DFT results

Task: estimate the MACE-MPA-0 (machine-learned potential) result for the (100) surface plane of orthorhombic Hg$_2$Te$_3$Zn (space group Imm2) (slab thickness = 9.1 Å).
Answer: surface energy 0.1 J/m²

Q: What does rSCAN give for a neutral W vacancy (site 2 of 2) in NbW2MoSe8 (space group Pmm2) (24-atom cell, from the pure elements) (remark: doubtful: it includes the strain energy of another functional's geometry)?
A: The defect formation energy is 4.9 eV.

Task: estimate the optB88-vdW result for a neutral vacant Ti site (site 2 of 2) in hexagonal C$_2$HgPbTi$_4$ (space group P$\bar{6}$m2) (32-site supercell).
Answer: density of states within about 0.4 eV of the Fermi level 0.535 states/eV per atom

Task: estimate the HSE06@PBE result for the (11$\bar{2}$0) surface plane of wurtzite GaP (slab thickness = 7.7 Å).
Answer: electron affinity 3.5 eV
When GaP (cubic, F-43m) is measured, the electron affinity is 3.8 eV.

Q: What does DFT (LDA) give for the (11-20) surface of Ge2SiC (space group P3m1) (7.1 Å film)?
A: The ionization potential is 4.5 eV.

Q: What does DFT-PBE give for La on the Sr site in matlockite-type ClFSr (space group P4/nmm) (1 out of 8)?
A: The lattice constant a is 4.131 Å, the lattice constant c is 7.121 Å, the mean distance from the doped site to its 4 nearest neighbours is 2.536 Å and the change in volume per atom is -0.691 %.

Q: What does SCAN give for trigonal Al$_2$As$_3$Ga (space group P3m1) (remark: doubtful: it includes the strain energy of another functional's geometry)?
A: The energy of formation is -0.5 eV per atom.

Q: What does DFT-PBE give for Ge on the Al site in rhombohedral AlInS$_3$ (space group R32) (1 out of 6) (remark: doubtful)?
A: The net spin moment of the cell is 0.224 μB and the largest spin moment on one atom is 0.034 μB.

Q: What does PBE+D3(BJ) give for monoclinic BiInSb$_2$Te$_6$ (space group Cm)?
A: The lattice constant a is 20.00 Å, the lattice constant b is 4.306 Å, the lattice constant c is 7.429 Å, the density is 6.976 g/cm³, the mean distance to the nearest neighbour is 3.012 Å and the β of the conventional cell is 97.42 °.

Task: estimate the revPBE result for tetragonal Pb$_4$SSe$_2$Te (space group I4/mmm).
Answer: mean electron mass 0.14 electron masses

Q: What does DFT-PBEsol give for the (111) surface plane of L12 PdPt$_3$ (slab thickness = 9.1 Å)?
A: The density of states within about 0.2 eV of the Fermi level is 1.994 states/eV per atom.

Q: What does DFT-PBE give for Zn on the Al site (3-fold site) in trigonal AlGa$_2$N$_2$P (space group P3m1) (1 out of 6)?
A: The density of states within about 0.4 eV of the Fermi level is 0.061 states/eV per atom.